First-principles data

formula; space group; system; method; heat of formation [eV atom⁻¹]; expt.
CsBePO4; F-43m; -; HSE06; -2.5; -
Sr2Rh3ZnP4; C222; -; r2SCAN; -0.9; -
Lu4Ir7Ge4B2; I4/mmm; -; PBE; -0.7; -
barium chromium fluoride (Ba2CrF6); P-1; -; PBEsol; -3.3; -
lanthanum iridium arsenide (LaIrAs); I4_1md; -; r2SCAN; -1.2; -
barium zinc arsenide (BaZn2As2); P4/mmm; -; r2SCAN+rVV10; -0.6; -
La2Cd7In2Bi9 intermetallic; Cm; NSP calculation; r2SCAN; -0.2; -
Sn2(BF4)F3; P1; -; r2SCAN+rVV10; -2.7; -
LiHoO2; P21/c; -; r2SCAN+rVV10; -3.2; -
Gd4NH4; P-3m1; -; r2SCAN; -0.9; -
scandium cobalt iridium boride (Sc2CoIr5B2); P4/mbm; -; r2SCAN; -0.7; -
Hg3TaSe2F6; P-3m1; -; r2SCAN+rVV10; -2.0; -
cesium calcium magnesium fluoride (Cs2CaMgF6); Fm-3m; -; r2SCAN+rVV10; -3.7; -
calcium palladium fluoride (CaPdF4); I4/mcm; NSP calculation; r2SCAN+rVV10; -2.8; -
barium lead fluoride (BaPbF4); P4/mmm; -; r2SCAN; -3.4; -
KSn3As3; Pnma; -; r2SCAN+rVV10; -0.3; -
LaYO2I2; Pmma; -; HSE06+D3; -3.0; -
monoclinic Ba2BiSbO6; -; -; PBE; -2.0; -
Ti3Re3Si2B; P-62m; NSP calculation; r2SCAN; -0.8; -
lithium manganese arsenide (LiMnAs); P4/nmm; -; r2SCAN+rVV10; -0.7; -
KTlAl2O4; R-3; -; r2SCAN; -2.6; -
Cs3TlV2O6F2; Cm; NSP calculation; r2SCAN+rVV10; -2.5; -
CaNi2Ge2; I4/mmm; -; PBEsol; -0.6; -
MnPtIn intermetallic; P6_3/mmc; -; r2SCAN; -0.5; -
Na2CaZnAs2; Pmc21; -; r2SCAN; -0.8; -
samarium iron antimonide (SmFeSb2); P4/nmm; -; PBE; -0.5; -
Mn2GeP; P-6m2; -; r2SCAN; -0.4; -
lutetium tantalum nitride (LuTa3N4); P6_3/mmc; -; r2SCAN; -1.5; -
YAu3 intermetallic; Pmmn; -; r2SCAN; -0.8; -
B2 CaTe; -; -; r2SCAN+rVV10; -1.6; CaTe (B1, Fm-3m): formation enthalpy = -263.6 kJ/mol (298.15 K)
Tl3PbF5; P4/nmm; -; r2SCAN+rVV10; -2.1; -
BaLaCuTe3; Cmcm; -; HSEsol; -1.5; -